First-principles data

With AM05, we obtain for a sheet of CdTiBr3Cl3 an ionization energy of 7.2 eV. With DFT (PBEsol), we obtain for neutral N<sub>i</sub> in Li<sub>3</sub>Ti<sub>8</sub>O<sub>16</sub> [P-4m2] (27 atoms per supercell) (remark: doubtful) a density of states within about 0.4 eV of the Fermi energy of 0.243 states/eV per atom. Calculations on a (110) slab of RuIrSi<sub>2</sub> [P4/mmm] (6.3 Å thick film) with DFT (r2SCAN) yield a calculated bandgap energy of 0.0 eV. With DFT (PBE), we obtain for Ru<sub>Os</sub> in OsAgS<sub>3</sub> [R3c] (1 out of 6) a cell length a of 6.284 angstrom, a lattice parameter c of 15.98 angstrom, a mean distance between the dopant and its 6 nearest neighbours of 2.415 angstrom and a per-atom volume change ΔV/V<sub>0</sub> of 0.087 %.